derived from diffusion Monte Carlo on cohesion (with LDA's fixed nodes) and from the RPA on formation and cohesion (on r²SCAN's orbitals) gives Al2SbP (I-42d) a cohesive energy missed by the RPA of 0.08 eV/atom.
derived from diffusion Monte Carlo on cohesion (with LDA's fixed nodes) and from the RPA on formation and cohesion (on r²SCAN's orbitals) gives Ca2SrSb2 (P-3m1, trigonal) a cohesive energy missed by the RPA of 0.11 eV/atom.
derived from diffusion Monte Carlo on cohesion (with LDA's fixed nodes) and from the RPA on formation and cohesion (on r²SCAN's orbitals) predicts that Ba2TeSe2 (I4/mmm, tetragonal) has a cohesive energy missed by the RPA of 0.10 eV/atom.
derived from diffusion Monte Carlo on cohesion (with LDA's fixed nodes) and from the RPA on formation and cohesion (on r²SCAN's orbitals) gives SiF4 (I-43m, cubic) a cohesive energy missed by the RPA of 0.27 eV/atom.